dissociation step *CCHCHCHCHC → *CHCHCHCHC + *C on the (111) facet of Ir by optB88-vdW//rev-vdW-DF2 (remark: not checked against measurements) → ΔE_rxn (species adsorbed separately) 0.14 eV
gaseous GeCl2I, name: dichloroiodogermyl radical by binary-encounter-Bethe (BEB) theory on Hartree-Fock orbitals with an ωB97M-V threshold (remark: not checked against measurements) → total ionization cross section at an incident electron energy of 10 eV 0.106 Å², total ionization cross section at an incident electron energy of 12 eV 0.690 Å², total ionization cross section at an incident electron energy of 15 eV 2.65 Å², total ionization cross section at an incident electron energy of 20 eV 6.31 Å², total ionization cross section at an incident electron energy of 30 eV 10.7 Å², total ionization cross section at an incident electron energy of 50 eV 13.8 Å²
PhSH adsorbed on amorphous SiO2 with 4.1 F per nm², coverage 0.69 per nm², intact by RPBE-D3//r2SCAN+rVV10 (remark: not checked against measurements; one small patch, and a learned potential made the glass; the surface is metastable, as it has a lower form) → adsorption energy, negative when adsorption is favourable -0.62 eV
Si-I, substitutional zinc paired with substitutional zinc, charge +1, spin 1/2, about C2h symmetry, nucleus: Si with 4 Si at 2.33 to 2.36 Å, 3.81 Å from the atom with the most spin, mean of 4 alike by PBEsol on HSE06 geometries (remark: probably depends on the cell's size; sensitive to the k-mesh; the isotropic part lacks core polarization) → isotropic ²⁹Si hyperfine parameter A_iso -0.15 MHz, b(²⁹Si) (A∥ = a + 2b) -1.70 MHz
Ta in Im-3m by RPBE (remark: not checked against measurements) → ρλ at constant λ 4.39 ×10⁻¹⁶ Ω m²
hexagonal La2O3 in P-3m1, substitutional aluminum impurity at the lanthanum site paired with a missing oxygen atom, in its lowest form at each charge by HSE06 (remark: the supercell may bias an open shell's anisotropy; not checked against measurements) → (+2/+1) charge transition level above the VBM at -1.5% hydrostatic volume change 3.772 eV, (+2/+1) charge transition level above the VBM at +1.5% hydrostatic volume change 3.785 eV, CTL (+2/+1) referenced to the valence band edge, -2% in-plane biaxial strain on (001) 3.806 eV, Fermi level above EV at which the stable charge state changes between +2 and +1, for the lowest-energy defect orientation at -1% strain under uniaxial stress along [100] 3.755 eV, Fermi level above EV at which the stable charge state changes between +2 and +1, for the lowest-energy defect orientation at +1% strain under uniaxial stress along [100] 3.765 eV
gaseous TaCl(NMe2)⁻, anion of: chloro(dimethylamido)tantalum by ωB97M-V//ωB97X-D3(BJ) (remark: a ground state's spin is unsure) → spin degeneracy of the electronic ground state 3
the reaction CCHCHCHC* → CHCHCHC* + C* on Rh(111) by harmonic transition-state theory on r2SCAN+rVV10//rev-vdW-DF2 (remark: the same calculation in rev-vdW-DF2 missed its lab check on barriers; the slab's lower magnetic state isn't used) → log10(kf/s⁻¹) at 200 °C -4.7, log10(kf/s⁻¹) at 300 °C -1.7, log10(kf/s⁻¹) at 400 °C 0.5, log10 kb (s⁻¹ per site, unit coverages) at 300 °C 1.8
HF adspecies on the Si termination of C54 TiSi2(111) by rev-vdW-DF2 → F-H bond length of the adsorbed species 0.95 Å
the reaction Mo((CH3)3CN)(N(CH3)2)* → Mo((CH3)3CN)* + N(CH3)2* on Mo(111) by harmonic transition-state theory on r2SCAN+rVV10//rev-vdW-DF2 (remark: the same calculation in rev-vdW-DF2 missed its lab check on barriers) → log10(kf/s⁻¹) at 200 °C 4.3, log10(kf/s⁻¹) at 300 °C 5.8, log10(kf/s⁻¹) at 400 °C 6.9, log10 kb (s⁻¹ per site, unit coverages) at 300 °C 8.5
corundum-type Ga2O3, substitutional carbon impurity at the oxygen site by r²SCAN → distance between C and its nearest neighbor O in the +4 charge state 1.32 Å, off-center displacement of C (charge state +4) 1.45 Å, distance between C and its nearest neighbor O in the +2 charge state 1.48 Å, off-center displacement of C (charge state +2) 1.19 Å, distance between C and its nearest neighbor Ga in the -1 charge state 1.92 Å, off-center displacement of C (charge state -1) 0.01 Å
initially bare amorphous InGaZnO4, after adsorbing 6.0 HCl per nm², 1.16 nm² cell by HSE06//r2SCAN+rVV10 (remark: a rebuilt layer, which a real surface needn't reach; one patch of a glass that a learned potential made) → E_HOMO of the slab's top half (vs. vacuum level) -8.43 eV, lowest unoccupied state in the upper half of the slab, referenced to the vacuum level -5.25 eV
clean NiSi(010) slab (Miller indices referred to the Pnma cell with b shortest), C atom (bonded to 3 H and C; 3.0 Å above the adsorbate-free surface's top heavy atom; one of 2 alike) of intact adsorbed AlEt3, coverage 0.89 per nm² by PBEsol ΔSCF on r2SCAN+rVV10 geometries (remark: its lab check passed, but had no case like this; the thin slab distorts; the surface is metastable, as it has a lower form; at best metastable, as a reacted form is lower) → binding energy Eb of the carbon 1s level with respect to the Fermi energy after calibration to one experimental line 284.15 eV
clean (100) surface of TiN, reaction RuO4 → RuO3* + O* at a full inhibitor layer of CF3COOH (bound by CF3COOH → C2O2F3* + ½ H2; 5.6 per nm²), 1.78 nm² cell, gas at 10 Pa by transition-state theory on rev-vdW-DF2//r2SCAN+rVV10 (remark: not checked against measurements; from a constrained structure, not a true saddle; its electronic state is in doubt; other bonds change too; the inhibitors move aside, over an unknown barrier; the top may be a constrained point on the way into the layer; with estimated vibrations) → Arrhenius Ea of the reaction from the adsorbed state at 250 °C 2.57 eV, log10 of the first-order rate constant for reaction of the adsorbed species, in s⁻¹, at 250 °C -13.0, log10 of the forward turnover frequency in s⁻¹ at 250 °C, neglecting the reverse reaction -23.5
B4 ZnO, substitutional nitrogen impurity at the oxygen site, charge +2, spin 1/2, about Cs symmetry, nucleus: O with 4 Zn at 1.96 to 1.99 Å, 3.28 Å from the atom with the most spin, mean of 2 alike by HSE06 (remark: this charge is never the stable one) → p contribution to the site's PAW-sphere spin magnetisation 0.015 electrons
decomposition of surface-bound BHBr2 to surface-bound BHBr and bromine adatom on W(110) by optB88-vdW//rev-vdW-DF2 (remark: not checked against measurements) → ΔE_rxn (species adsorbed separately) -1.05 eV
zinc-blende AlAs in F-43m, W on Al's site, charge +1, 2 unpaired electrons by HSE06 (partly with r2SCAN force constants) + T-matrix (remark: not checked against measurements; the defect's scattering is probably a little low; a weak resonance can come from the cell's size; leaves out scattering by the defect's spin or reorientation) → frequency of resonant phonon scattering 1.9 THz
Al3Lu in Pm-3m by PBEsol (remark: not checked against measurements) → Schottky formation energy per f.u. (isolated vacancies) 5.45 eV, formation energy of a well-separated antisite pair 3.66 eV, aluminum vacancy-interstitial pair formation energy, defects far apart 3.49 eV, lutetium vacancy-interstitial pair formation energy, defects far apart 5.16 eV
hydrolysis of the Si–N linkage of the Si(OH)2-NH moiety in a ring-shaped silicon nitride model cluster, Si(OH)2NH(SiH2NH), in water with H3O⁺ acting as the acid, 3 further explicit waters, etchant at 1 mol/L, associative path by PBE0-D3(BJ)/SMD//B3LYP-D4 (remark: this method missed its lab check; the change with temperature is unreliable; ωB97M-V's Si-N barriers are far below those from measured etch rates) → log10(k_Eyring/s⁻¹) per bond at 80 °C with 1 mol/L etchant 10.1, log10(k_Eyring/s⁻¹) per bond at 160 °C with 1 mol/L etchant 9.1
bulk solid Fe2(CO)6(S2), molecular crystal, space group P-1, 2 formula units per primitive cell by rev-vdW-DF2 (remark: this method missed its lab check on differences between like compounds) → ΔZPE of sublimation -3.0 kJ/mol
gaseous BiMe2 by PBE0-D3(BJ) → electric dipole moment 0.12 D, E_HOMO -5.34 eV, theoretical frontier orbital energy gap 3.03 eV, E_ZPE 186.1 kJ/mol, S⦵(298 K) 333 J/(mol K), ω of the strongest IR band (harmonic) 478 cm^-1
epitaxial Al0.5Ga0.5N constrained to the in-plane lattice of its GaN(0001) substrate, Al atom (bonded to 4 N at 1.89 to 1.91 Å; 6.0 Å into the Al0.5Ga0.5N from the interface at the N face (000-1) of GaN) in a stack by HSE06 (remark: one small model of the interface; the alloy is an ordered stand-in) → IAO partial charge on Al in the ground state 1.08 e
(111) surface of germanium covered by hydrogen atoms, band of the antisymmetric As-H stretch of AsH2 bonded to Ge (one mode per cell) at the reacting site after the step AsH3(g) + H* → AsH2* + H2(g) (at a surface Ge atom), 1.2 nm² cell by r2SCAN+rVV10 (remark: the product may have lower forms) → harmonic normal-mode frequency 2164 cm^-1, anharmonic frequency (Morse estimate) 2086 cm^-1, harmonic wavenumber after deuteration (H → D) 1541 cm^-1
aqueous [Al(C5H7O2)2(H2O)2]⁺ ion, octahedral, singlet, ligand bound by 4 carbonyl O; ligand, in any protonation state: acetylacetonate by B3LYP-D4/C-PCM with no outer waters → shortest bond length from Al to the ligand's carbonyl O 1.850 Å, longest bond length from Al to the ligand's carbonyl O 1.870 Å, Al–OH₂ distance 1.979 Å
acid dissociation [Au(OH)(H2O)3]²⁺ ⇌ [Au(OH)2(H2O)2]⁺ + H⁺ in water by PBE0-D3(BJ)/SMD//B3LYP-D4 with no outer waters and a literature proton hydration energy (remark: the same calculation in ωB97M-V/SMD missed its lab check; the method's mean absolute error on like measurements is 4.1 log units) → dissociation constant (pKa, 25 °C) -10.2
hydroxylated monoclinic ZrO2(-111) with 4.5 bridging OH nm⁻², reaction Ru(tmm)(CO)3 → Ru(tmm)(CO)2* + CO (Ru(tmm)(CO)3 = tricarbonyl(trimethylenemethane)ruthenium) at a full inhibitor layer of (dimethylamino)trimethylsilane (bound by SiMe3(NMe2) + H* → SiC3H9* + C2H7N; 3.0 per nm²), less one molecule per cell,, 1.33 nm² cell by HSE06-D3(BJ)//r2SCAN+rVV10 (remark: not checked against measurements; an unconfirmed saddle) → energy of the transition state with respect to the separated reactants 0.99 eV, transition-state energy relative to the adsorbed state 1.86 eV, change in transition-state energy due to the inhibitor (inhibited − uninhibited, most favorable site on each) 0.28 eV
Mg3Ir in P63/mmc, r2SCAN structure by r2SCAN + Boltzmann transport with a constant mean free path (remark: this method missed its lab check) → ordinary low-field Hall coefficient RH for B ∥ a at 295 K (negative for electrons) 1.10 ×10⁻¹⁰ m³/C, low-field ordinary Hall coefficient RH at 295 K for B ∥ c 1.14 ×10⁻¹⁰ m³/C, orientationally averaged weak-field ordinary Hall coefficient at 295 K 1.11 ×10⁻¹⁰ m³/C
ZnEt2 adsorbed on Si0.5Ge0.5(100)-(2×1), with one Cl on each dimer atom, coverage 0.82 per nm², intact by ωB97M-V//r2SCAN+rVV10 (remark: not checked against measurements; one random arrangement of the alloy; at best metastable, as a reacted form is lower in r2SCAN+rVV10) → adsorption energy, negative when adsorption is favourable -0.45 eV
gaseous tBuBr, name: tert-butyl bromide by ωB97M-V//ωB97X-D3(BJ) → Br 4p component of the MO emptied upon vertical ionization 92 %, C 2p component of the MO emptied upon vertical ionization 4 %, RMS radius of the vertically ionized orbital 1.5 Å
a free-standing (-101) film of 8 cation layers cut from monoclinic (P21/c) Hf0.5Zr0.5O2, Hf and Zr in alternate planes, with 5 H2O taken up on each face per 35 Å² cell by PBEsol on r2SCAN+rVV10 geometries (remark: not checked against measurements; some molecules are loosely bound and turn easily; sensitive to the arrangement of H) → magnitude of the vacuum potential step across the slab 0.00 eV
strontium-substituted HfO2 in the ferroelectric o-phase (Pca21) with a cation doping level of 6.25%, a compensating vacancy concentration of 3.12% of O sites and sequential dopant filling of adjacent (001) cation layers, stress-free, Hf30Sr2O62 cell, single domain, axis 1 the long one and 3 along the polarization as counted from fluorite by HSE06 (remark: not checked against measurements) → second-order elastic constant C44 84 GPa, second-order elastic constant C55 70 GPa, second-order elastic constant C66 105 GPa
Si-terminated IrSi(011) surface with one Si atom at 2.7 Å depth replaced by Ni, axes b < a < c by rev-vdW-DF2 (remark: this method missed its lab check on pure metals) → substitution energy relative to bulk Si and ferromagnetic bulk Ni 2.79 eV, ΔE_seg (this site minus the equivalent site at 4.5 Å depth) 0.12 eV